Calculated properties

| crystal | symmetry | theory | result |
|---|---|---|---|
| magnesium indium gallium selenide MgInGa4Se8 | F-43m | r²SCAN | heat of formation -0.65 eV atom⁻¹ |
| Sn3GeSe4 | Pm | DD-r2SCANH | calculated E_gap 1.02 eV |